Calculated properties

lanthanum manganese iron silicide La4MnFe3Si4 in P-4m2
functional: MACE-MPA-0 (machine-learned potential)
average volume per atom: 19.8 Å³ per atom

Na4CaTe2Cl2 in I4/mmm
functional: HSE06@PBE
calculated min. direct gap: 2.115 eV

SiZr3O8 in Pmm2
functional: PBE
formation energy from the elements: -3.00 eV/atom

niobium manganese boride NbMnB4 in Pmmm, under uniaxial strain of +3% in the [010] direction
functional: SCAN
N(E) within ~0.4 eV of EF: 0.298 states/eV per atom
maximum spin magnetic moment on a single atom: 3.395 Bohr magnetons